First-principles data

When the Sn_In–Zn_Ga pair in InGaZnO4 (P2/m, No. 10) (Ga and Zn ordered in rows, charge 0, on the In site with 6 O at 2.17 to 2.23 Å, atom: O with 1 Zn at 2.07 Å, 1 Sn at 2.09 Å and 2 In at 2.21 Å, 2.1 Å from the defect) is calculated with HSE06 ΔSCF on r2SCAN geometries (remark: such values missed their lab check), the ΔEB(O 1s) relative to the same site in the perfect lattice is 0.09 eV and the O 1s core-level binding energy shift relative to the average over O sites in the perfect crystal is -0.01 eV.